Calculated properties

Task: estimate the r2SCAN shifted to the HSE06 gap result for SrTiIrO6 (P312, #149).
Answer: n∞ 2.37, high-frequency dielectric constant ε∞ 5.59, refractive index n (λ = 589 nm) 2.83, long-wavelength Δn 0.308, optical anisotropy Δn (589 nm) 0.697 and E_onset (direct absorption, α = 1/μm) 2.17 eV

Task: estimate the HSE result for Rb4NpSe5 (I4).
Answer: theoretical band gap Eg 0.38 eV